DFT results

Task: estimate the HSE06 result for Al$_6$Ga$_2$N$_4$Sb$_3$As (space group Cm) (+4.5% [010] uniaxial strain).
Answer: computed band gap 0.00 eV

Task: estimate the HSE12 result for Pt$_5$Ir (space group C2/m) (at 8 gigapascals).
Answer: computed band gap 0.00 eV

Q: What does PBEsol give for Y$_3$La$_3$P$_2$As$_4$ (space group C2) (+1.5% [010] uniaxial strain)?
A: The computed band gap is 0.00 eV.

Task: estimate the HSE06 result for Sn$_3$InNi$_2$ (space group Pn$\bar{3}$m).
Answer: computed band gap 0.00 eV

When unstrained ZnTe (cubic, F-43m) is measured, the band gap is 2.2 eV (298 K).
Q: What does HSE06 give for zinc telluride (space group P6$_4$22) (biaxially strained by -1% in the (10$\bar{1}$0) plane)?
A: The computed band gap is 1.27 eV.

Q: What does HSE06 give for Ir$_2$Rb$_3$CsSb$_4$ (space group Amm2)?
A: The computed band gap is 0.49 eV.

Task: estimate the mBEEF result for Ga$_5$N$_2$PAs$_2$ (space group R3m).
Answer: computed band gap 0.00 eV

Task: estimate the HSE06 result for MgCaSr$_2$Cl$_8$ (space group Pmmm).
Answer: computed band gap 5.91 eV